Task: estimate the DFT-r2SCAN result for HoPdBi in F-43m, no. 216.
Answer: per-axis rms displacement of Ho atoms from equilibrium at 0 K 0.033 Å, per-axis rms displacement of Pd atoms from equilibrium at 0 K 0.039 Å and per-axis rms displacement of Bi atoms from equilibrium at 0 K 0.031 Å

Task: estimate the r²SCAN+U result for NiFe2(PO4)3 in R-3c, no. 167.
Answer: per-axis rms displacement of Ni atoms from equilibrium at 0 K 0.043 Å, per-axis rms displacement of Fe atoms from equilibrium at 0 K 0.040 Å, per-axis rms displacement of P atoms from equilibrium at 0 K 0.040 Å and per-axis rms displacement of O atoms from equilibrium at 0 K 0.061 Å

Task: estimate the DFT-r2SCAN result for Sr2LaIrO6 in R-3, no. 148.
Answer: per-axis rms displacement of Sr atoms from equilibrium at 0 K 0.044 Å, per-axis rms displacement of La atoms from equilibrium at 0 K 0.033 Å, per-axis rms displacement of Ir atoms from equilibrium at 0 K 0.026 Å and per-axis rms displacement of O atoms from equilibrium at 0 K 0.063 Å

Task: estimate the r²SCAN+U result for Ca4Mn2O7 in Cmce.
Answer: per-axis rms displacement of Ca atoms from equilibrium at 0 K 0.049 Å, per-axis rms displacement of Mn atoms from equilibrium at 0 K 0.037 Å and per-axis rms displacement of O atoms from equilibrium at 0 K 0.059 Å

Task: estimate the DFT-r2SCAN result for orthorhombic BeSiN2.
Answer: per-axis rms displacement of Be atoms from equilibrium at 0 K 0.057 Å, per-axis rms displacement of Si atoms from equilibrium at 0 K 0.037 Å and per-axis rms displacement of N atoms from equilibrium at 0 K 0.046 Å

Task: estimate the r²SCAN+rVV10 result for Rb4ZnSb2 in R-3m, no. 166.
Answer: per-axis rms displacement of Rb atoms from equilibrium at 0 K 0.062 Å, per-axis rms displacement of Zn atoms from equilibrium at 0 K 0.056 Å and per-axis rms displacement of Sb atoms from equilibrium at 0 K 0.051 Å

Task: estimate the DFT-r2SCAN result for Tm2Ti2O7 in Fd-3m.
Answer: per-axis rms displacement of Tm atoms from equilibrium at 0 K 0.040 Å, per-axis rms displacement of Ti atoms from equilibrium at 0 K 0.045 Å and per-axis rms displacement of O atoms from equilibrium at 0 K 0.056 Å

Task: estimate the r²SCAN+U result for MgGaVO4 in P4122, no. 91.
Answer: per-axis rms displacement of Mg atoms from equilibrium at 0 K 0.047 Å, per-axis rms displacement of Ga atoms from equilibrium at 0 K 0.035 Å, per-axis rms displacement of V atoms from equilibrium at 0 K 0.036 Å and per-axis rms displacement of O atoms from equilibrium at 0 K 0.051 Å

Task: estimate the DFT-r2SCAN result for Ba2Gd(BO3)2Cl in P21/m, no. 11.
Answer: per-axis rms displacement of Ba atoms from equilibrium at 0 K 0.040 Å, per-axis rms displacement of Gd atoms from equilibrium at 0 K 0.031 Å, per-axis rms displacement of B atoms from equilibrium at 0 K 0.054 Å, per-axis rms displacement of O atoms from equilibrium at 0 K 0.063 Å and per-axis rms displacement of Cl atoms from equilibrium at 0 K 0.067 Å

Q: What does r²SCAN+U give for Ba5Ho8Mn4O21 in I4/m?
A: The per-axis rms displacement of Ba atoms from equilibrium at 0 K is 0.037 Å, the per-axis rms displacement of Ho atoms from equilibrium at 0 K is 0.029 Å, the per-axis rms displacement of Mn atoms from equilibrium at 0 K is 0.040 Å and the per-axis rms displacement of O atoms from equilibrium at 0 K is 0.059 Å.

Q: What does DFT-r2SCAN give for Sr5Sn3 in I4/mcm, no. 140?
A: The per-axis rms displacement of Sr atoms from equilibrium at 0 K is 0.049 Å and the per-axis rms displacement of Sn atoms from equilibrium at 0 K is 0.043 Å.

Q: What does DFT-r2SCAN give for NiAs-type NiBi?
A: The per-axis rms displacement of Ni atoms from equilibrium at 0 K is 0.047 Å and the per-axis rms displacement of Bi atoms from equilibrium at 0 K is 0.033 Å.

Task: estimate the DFT-r2SCAN result for GaNbO4 in C2/m, no. 12.
Answer: per-axis rms displacement of Ga atoms from equilibrium at 0 K 0.036 Å, per-axis rms displacement of Nb atoms from equilibrium at 0 K 0.031 Å and per-axis rms displacement of O atoms from equilibrium at 0 K 0.056 Å

Task: estimate the r²SCAN+rVV10 result for MgTe in Fm-3m.
Answer: per-axis rms displacement of Mg atoms from equilibrium at 0 K 0.067 Å and per-axis rms displacement of Te atoms from equilibrium at 0 K 0.041 Å

Q: What does r²SCAN+U give for Co3O2F4 in P21/c, no. 14?
A: The per-axis rms displacement of Co atoms from equilibrium at 0 K is 0.039 Å, the per-axis rms displacement of O atoms from equilibrium at 0 K is 0.056 Å and the per-axis rms displacement of F atoms from equilibrium at 0 K is 0.060 Å.

Q: What does DFT-r2SCAN give for CaCu5-type YCu5?
A: The per-axis rms displacement of Y atoms from equilibrium at 0 K is 0.042 Å and the per-axis rms displacement of Cu atoms from equilibrium at 0 K is 0.044 Å.